Calculated properties

When Cd diffusion by exchange with a vacancy in C1 Ti1 (Fm3̄m) (substituting for Ti, as a complex with a vacant Ti site) is calculated with PBEsol on r2SCAN geometries (remark: not checked against measurements), the solute-vacancy binding energy (positive if they attract) is 2.75 eV.
We ran detailed balance with unit sticking on rev-vdW-DF2 on a Mo(CO)₆ surface species on tetragonal MoSi₂(110) with Mo and Si in the outermost layer (remark: this method missed its lab check on binding energies) and found that its log10 of the desorption rate constant in s⁻¹ (200 °C) is 5.7, its log10 of the desorption rate constant in s⁻¹ (300 °C) is 7.8 and its log10 of the desorption rate constant in s⁻¹ (400 °C) is 9.2.
When the complex formed by C-site F and Si-site vanadium in 4H-SiC (4H polytype, charge +2, spin 1, on the hexagonal site of C and the quasi-cubic site of Si, about C1 symmetry, nucleus: Si with 4 C at 1.87 to 1.90 Å, 3.14 Å from the atom with the most spin, mean of 2 alike) is calculated with r2SCAN on HSE06 geometries, the net spin on the atom (in its Voronoi cell) is 0.012 electrons.
We ran r2SCAN+rVV10 on a self-standing TiO₂(010) film of 6 cationic layers derived from the bulk brookite structure (hkl in the 9.2 × 5.4 × 5.1 Å cell setting, 2 H₂O/47 Å² adsorbed on each face) (remark: this method missed its lab check) and found that its surface energy (mean of both faces, relative to the crystal and free H2O at 0 K) is 0.35 J/m2 and its energy change from the bare film (per H2O taken up, negative if favorable) is -1.362 eV.
We ran a mean-field microkinetic model on rev-vdW-DF2 (worse than guessing on published processes) on thermal ALD of Ru on Ru(0001) from Ru(cod)(CO)3, then N2O (doses: 10 Pa for 2 s then 100 Pa for 10 s, with 5 s purges, cod: 1,5-cyclooctadiene) (remark: this model missed its lab check; the model has no sink for the precursor's carbon, so any that stays limits growth; rests on which adsorbates are assumed to crowd each other; the precursor may go on decomposing, so the real window may end far lower; the film may be impure; near this end, the cycles swing, perhaps falsely, and their mean is taken) and found that its lowest temperature of the ALD window (scanned from 50 to 400 °C) is 400 °C.
When a Ga atom (bonded to 5 O; 3.49 Å from the defect) at an O vacancy holding one H (charge +1; as H on metal; the missing O was bonded to 3 Ga and 1 Zn; nearest metals Ga at 1.7 Å, Ga at 2.1 Å, Ga at 2.3 Å, Zn at 2.8 Å and Ga at 3.5 Å) in a-GaZnO (Ga:Zn = 5:1) is calculated with LAK on r2SCAN geometries (remark: such values missed their lab check; a learned potential made the glass), the quadrupole coupling C_Q of ⁷¹Ga is -12.8 MHz.
We ran HSE06 on r2SCAN geometries on Ga on Zn's site at the intrinsic stacking fault on (111) in ZnS (F-43m) (charge +1) (remark: not checked against measurements) and found that its segregation energy (on the site nearest the fault plane, negative if bound, from the side of the polar fault on which the guest's energy is lower) is 0.009 eV and its segregation energy (on the lowest site near the fault, negative if bound, from the side of the polar fault on which the guest's energy is lower) is -0.007 eV.
We ran HSE06 on Ge on Ga's site next to Mg on Ga's site in β-Ga2O3 (C2/m) (charge +1, spin 1/2, on the Ga site with 4 O at a mean 1.84 Å and the Ga site with 6 O at a mean 2.00 Å, about C1 symmetry, nucleus: O with 2 Ga at 1.90 Å and 1 Mg at 2.10 Å, with the most spin) and found that its principal ¹⁷O hyperfine value (smallest in size) is 16.2 MHz, its principal ¹⁷O hyperfine value (middle in size) is 17.2 MHz, its principal ¹⁷O hyperfine value (largest in size) is -259 MHz and its core-polarization part of the isotropic ¹⁷O hyperfine coupling is 78.7 MHz.
We ran HSE06 on r2SCAN geometries on the metal atom (of those within 4 Å) whose 1s level changes most at an O vacancy (charge +2) in a-GaZnO (Ga:Zn = 2:1) (remark: such values missed their lab check; a learned potential made the glass; some sites include a lasting rearrangement of the glass) and found that its size of the quadrupole coupling C_Q of ⁷¹Ga (mean over 22 sites where that is Ga) is 28.0 MHz, its size of the quadrupole coupling C_Q of ⁷¹Ga (lowest of 22 sites where that is Ga) is 13.9 MHz, its size of the quadrupole coupling C_Q of ⁷¹Ga (highest of 22 sites where that is Ga) is 59.5 MHz and its scatter (1σ) of the size of the quadrupole coupling C_Q of ⁷¹Ga (over 22 sites where that is Ga) is 11.1 MHz.
When Ge- and Ce-codoped o-Hf₀.₅Zr₀.₅O₂ (Pca2₁), Ge at 6.25% and Ce at 6.25% of the cation sublattice (stress-free, single Hf₁₄Zr₁₄Ge₂Ce₂O₆₄ special quasirandom structure, collective polarization reversal through the nonpolar tetragonal intermediate) is calculated with HSE06 on r2SCAN+rVV10 geometries (remark: not checked against measurements; the path passes a structure below both polar states; probably an upper bound), the switching barrier is 7.5 meV per formula unit.
We ran r2SCAN on HSE06 geometries on the complex formed by Hf-site Ba and Hf-site Nb in baddeleyite-type HfO₂ (charge -2, spin 1/2, about C1 symmetry, nucleus: O with 1 Hf at 1.99 Å, 1 Nb at 1.99 Å and 1 Ba at 2.55 Å, 1.99 Å from the atom with the most spin) (remark: the sign means little, as η is near 1) and found that its quadrupole coupling eQVzz/h of ¹⁷O is -1.99 MHz.
We ran r²SCAN on an extra Sn atom in amorphous TiN (relaxed from the largest voids, mean over sites) (remark: not checked against measurements; a learned potential made the glass; the glass settled further at some sites; an estimate, as the glass settled further at some sites) and found that its solution energy (against bulk Sn) is 2.12 eV.
When Si₂Cl₆(ads) → SiCl₂SiCl₃(ads) + Cl(ads) on TiSi₂(111) (C54 phase, Si termination, I precoverage 5.1 nm⁻²) (lateral cell area: 1.36 nm²) is calculated with harmonic transition-state theory on RPBE//rev-vdW-DF2 (remark: the layer rearranges into a higher form than its reference, and a lower one may exist; only an estimate, as no saddle converged; may be too fast, as any rise to the separated fragments isn't counted; the reactant is unbound in this method, so this means little), the log10 of the forward rate constant in s⁻¹ (200 °C) is -25.7, the log10 of the forward rate constant in s⁻¹ (300 °C) is -19.1 and the log10 of the forward rate constant in s⁻¹ (400 °C) is -14.5.
We ran r²SCAN on an O vacancy near the interface of orthorhombic Hf₀.₅Zr₀.₅O₂(100) on amorphous Al₂O₃ (within a-Al₂O₃, 2.3 Å beyond interface 1, first shell of 3 Al) (remark: one site in one model; a lower structure may be missing; the same calculation in HSE06 missed its lab check) and found that its transition level above valence band of orthorhombic Hf0.5Zr0.5O2 (+2/0) is 3.29 eV.
When the W deposition reaction WOCl₄(g) + 4/3 NH₃(g) → W(s) + 2/3 N₂(g) + 1/2 O₂(g) + 4 HCl(g) is calculated with rev-vdW-DF2 (remark: this method missed its lab check, putting depositions too far uphill), the electronic reaction energy is 4.88 eV, the reaction free energy with each gas at 1 bar (200 °C) is 2.66 eV, the reaction free energy with each gas at 1 bar (300 °C) is 2.29 eV and the reaction free energy with each gas at 1 bar (400 °C) is 1.91 eV.
We ran r²SCAN on Zr-site Ag in monoclinic ZrO₂ (P2₁/c) (net magnetization 1 μB (q = 0), 0 μB (q = -1)) (remark: one charge is never the lowest (negative U); the same atoms are lower as another defect; this method missed its lab check) and found that its transition level above valence band (0/-1) is 0.39 eV and its transition level below conduction band (0/-1) is 3.76 eV.
We ran PBEsol on HSE06 geometries on the complex formed by Y-site Ca and O-site F in cubic Y₂O₃ (Ia3̄) (charge +1, spin 1/2, on the Y site with 6 O at a mean 2.28 Å, about C1 symmetry, nucleus: O with 3 Y at 2.31 to 2.55 Å and 1 Ca at 2.48 Å, with the most spin) and found that its isotropic ¹⁷O hyperfine coupling a is -15.8 MHz, its axial ¹⁷O hyperfine coupling b (A∥ = a + 2b) is -68.7 MHz, its quadrupole coupling eQVzz/h of ¹⁷O is -8.36 MHz and its net spin on the atom (in its Voronoi cell) is 0.481 electrons.
When Be on Ga's site next to a vacancy of Ga in wurtzite GaN (P63mc) (net spin 2 μB at charge -2 and 1 μB at charge -3) is calculated with DD-r2SCAN (remark: the pair isn't bound at some charges), the transition level above valence band (-2/-3) is 2.45 eV and the transition level below conduction band (-2/-3) is 1.24 eV.
We ran r2SCAN+rVV10 on the reaction Si-O + HF → Si-F + H-O of one molecule with one Si-O bond in amorphous La2Si2O7 (at one 1.61 Å bond picked as typical, with the attacked Si bonded to 4 O, and the leaving O to 1 Si and 3 La at angles of 94°, 96° and 145° to the bond) (remark: a learned potential made the glass; other bonds change too) and found that its zero-point correction to the energy of the molecule beside the bond before it reacts (relative to the free gas and the empty glass) is 0.05 eV.
When the complex formed by an O-site vacancy and interstitial H in cubic Sc₂O₃ (charge 0, C1 symmetry, local vibrational mode: the highest of 2) is calculated with PBEsol at r2SCAN's lattice (remark: the H fills the vacancy), the harmonic wavenumber is 1194 cm-1.
When a C atom (bonded to 3 H and N; one of 8 alike) of intact adsorbed Hf(NMe2)4 on AlN (101̄0) face with all top aluminum sites singly occupied by NH₂ and all top nitrogen sites singly occupied by hydrogen (1.08 nm⁻² coverage) is calculated with HSE06 ΔSCF on r2SCAN+rVV10 geometries (remark: not checked against measurements), the core-level C 1s binding-energy shift (relative to C bonded to 3 H and N in gaseous Hf(NMe2)4, a mean over 8 such atoms) is -1.43 eV.
When Hf₀.₅Zr₀.₅O₂ (polar orthorhombic Pca2₁) doped with Mg on 6.25% of the cation sublattice and charge-balanced by vacancies on 3.12% of O sites ((111) film, ε_xx = ε_yy = -2%, single SQS cell (Hf₁₅Zr₁₅Mg₂O₆₂)) is calculated with PBEsol (remark: not checked against measurements), the calculated band gap (counting any defect levels) is 3.82 eV.
When the elementary step Al(C₂H₅)I* → AlI* + C₂H₅* over Al/Cu-terminated CuAl₂(101) (θ phase) is calculated with rev-vdW-DF2, the Al-C distance in the transition state (breaking bond) is 2.45 Å, the magnitude of the transition state's imaginary frequency (rigid slab) is 86 cm-1, the net Bader charge on the adsorbate in the transition state is -0.31 e and the zero-point correction to the forward barrier is -0.03 eV.
We ran HSE06 on r2SCAN geometries on an O atom (bonded to 1 Ga and 3 Zn; 3.59 Å from the defect) at an O vacancy (charge +2; the missing O was bonded to 3 In and 1 Zn; nearest metals In at 2.1 Å, In at 2.4 Å, In at 2.7 Å, Zn at 2.8 Å and Zn at 3.4 Å) in amorphous phase of In-Ga-Zn-O with 2:1:3 cation stoichiometry (remark: such values missed their lab check; a learned potential made the glass; includes a lasting rearrangement of the glass) and found that its quadrupole coupling C_Q of ¹⁷O is -2.76 MHz.
We ran RPBE//rev-vdW-DF2 on the reaction ScCp3(g) + 1/2 Si3H8(g) → ScSi(s) + 1/2 cyclo[CH(SiH3)CHCHCHCH](g) + 5/2 CpH(g) (remark: this method missed its lab check, putting depositions too far uphill) and found that its electronic reaction energy is 0.79 eV, its reaction free energy with each gas at 1 bar (200 °C) is -0.24 eV, its reaction free energy with each gas at 1 bar (300 °C) is -0.47 eV and its reaction free energy with each gas at 1 bar (400 °C) is -0.68 eV.
When a Zn atom (bonded to 4 O; 2.41 Å from the defect) at an O vacancy (charge +2; the missing O was bonded to 1 In and 3 Zn; nearest metals Zn at 2.2 Å, Zn at 2.4 Å, Zn at 2.4 Å, In at 2.6 Å and Zn at 3.1 Å) in a-InZnO (In:Zn = 1:3) is calculated with LAK on r2SCAN geometries (remark: such values missed their lab check; a learned potential made the glass), the quadrupole coupling C_Q of ⁶⁷Zn is 47.1 MHz.
We ran r2SCAN+rVV10 on an adsorbed tantalum cluster of 3 atoms on single-layer MoSe₂ (remark: this method missed its lab check; reactions weren't searched for, so a lower one may exist) and found that its energy of a form that breaks surface bonds, relative to the lowest intact form is -5.35 eV.
When the reaction Zn-O + H2S → Zn-SH + H-O of one molecule with one Zn-O bond in non-crystalline InGaZnO₄ (at one 1.97 Å bond picked for a low transition state and for a low product, with the attacked Zn bonded to 4 O, and the leaving O to 2 Zn and 2 In at angles of 84°, 113° and 166° to the bond) is calculated with rev-vdW-DF2 on r2SCAN+rVV10 geometries (remark: barely checked against measurements; a learned potential made the glass; other bonds change too; probably about 0.2 eV too low, to judge by coupled cluster on molecules; the search is unsure in glasses with a metal; includes the molecule's move from another atom, where it may react more easily; the attacked bond doesn't fully break), the activation barrier (from the molecule's lowest state beside the bond) is 0.17 eV.
We ran r2SCAN with HSE06 band edges on interstitial Au in ordered Sc₀.₁₂₅Al₀.₈₇₅N (Cm) (atomically ordered alloy, growth limit most favourable to defect formation, gold chemical potential of 0 eV measured from the element) (remark: a lower state may be missing; the defect may not keep this charge in a larger cell; an unsure finite-size correction; not checked against measurements) and found that its formation energy with Fermi level at valence band top (charge +5) is 3.45 eV and its formation energy with Fermi level at valence band top (charge +4) is 2.80 eV.
When Al-site Mo in α-Al₂O₃ (R3̄c) (charge -1, spin 1, about C3 symmetry, nucleus: Al with 6 O at 1.80 to 2.00 Å, 3.29 Å from the atom with the most spin, mean of 3 alike) is calculated with HSE06 (remark: the isotropic part lacks core polarization), the principal ²⁷Al hyperfine value (smallest in size) is 5.72 MHz, the principal ²⁷Al hyperfine value (middle in size) is 6.13 MHz and the principal ²⁷Al hyperfine value (largest in size) is 7.80 MHz.
When V (Im3̄m) (under uniaxial tension along [111], all other stress components relaxed) is calculated with r²SCAN (remark: past the first instability in r2SCAN), the distance between the V-V neighbours that the load stretches most (at 42.5% tensile strain) is 3.681 Å.
We ran B2GP-PLYP-D3(BJ)//ωB97X-D3(BJ) on the gas-phase ion-pair formation e⁻ + SiCl3(hmds) → SiCl3⁻ + hmds⁺ (rearranged) + e⁻ (hmds: bis(trimethylsilyl)amido) (remark: not checked against measurements) and found that its thermochemical threshold energy at 0 K is 7.60 eV.